formula; space group; system; method; remark; result
Al6Fe; Cmcm; manganese atom occupying an iron lattice site (MnFe), 1 of 4 replaced; r²SCAN; -; "lattice constant a 7.403 Å; lattice constant b 6.400 Å; lattice constant c 8.707 Å; mean distance from the doped site to its 10 nearest neighbours 2.522 Å; change in volume per atom 0.442 %"
CoTlF6; R-3; -; r2SCAN+rVV10; doubtful: the run may have ended in a false, metastable or unconverged electronic or spin state; "density of states within about 0.4 eV of the Fermi level 0.335 states/eV per atom; spin polarisation near the Fermi level -99.87 %; largest spin moment on one atom 3.190 μB"
Al3In2P3Sb2; R3m; -; HSE; -; computed band gap 0.29 eV
Ag2SbAsSe2; Pmn21; -; DFT-LDA; doubtful: it includes the strain energy of another functional's geometry; energy of mixing from AgSbSe and AgAsSe in the Pnma structure -3.458 meV/atom
manganese disilicide(001) slab; I4/mmm; 14.6 Å thick; GGA-PBEsol; -; "mean distance to the nearest neighbour 2.422 Å; distance between the film's outermost nuclei 13.61 Å; shortest distance between two atoms 2.384 Å"
TiZr3SeTe7; P3m1; -; HSE12; -; density of states within about 0.4 eV of the Fermi level 0.196 states/eV per atom
Ga4Sc3Ge2(10-10) slab; P-62m; 11.9 Å thick; r²SCAN; -; work function 3.52 eV
MnZnAsO; P4/nmm; neutral arsenic antisite on the manganese site (AsMn), supercell of 32 atoms; r²SCAN; -; "mean outward shift of the defect site's first shell of neighbours 0.045 Å; largest shift of a host atom 0.153 Å"
NiCo3Fe12; Pm-3m; -; DFT-LDA; -; bulk modulus 228 GPa
Ba2LaNbO6; C2/m; Sn substituting for Nb, 25% Sn; HSE; -; "computed widest gap near the Fermi level 4.184 eV; computed gap between filled and empty levels 0.000 eV; net spin moment of the cell 1 μB; largest spin moment on one atom 0.134 μB"
ZnCdMgSeS2; C2; -; r²SCAN; -; electron effective mass 0.19 m_e
Au2RhY; I-4m2; neutral yttrium antisite on the gold site (YAu) (site 2 of 2), 32-atom cell, chemical potentials of the pure elements; SevenNet-0 (machine-learned potential); -; formation energy -0.19 eV